Within RPBE, W at the Σ7 [-111] symmetric tilt boundary with a (321) boundary plane in bcc Mo (area per solute atom of 0.93 nm²) (remark: the same calculation in r2SCAN missed its lab check) is found to have a ΔE$_{seg}$ for the most stable segregation site, bulk Mo substitutional reference (negative = attractive) of 0.02 eV.